Calculated properties

Formula  Space group  System  Functional  Remark  Formation energy [eV]
HgSeTe2Zn2  P3m1, no. 156  neutral Hg vacancy defect (Vac_Hg) (next to 4 Te), 36-atom cell, from the pure elements  DFT (r2SCAN)  -  1.14
Au2Zn2In  P4/mbm  neutral Au-on-In antisite, 30-atom cell, from the pure elements  DFT (LDA)  doubtful: it includes the strain energy of another functional's geometry  0.31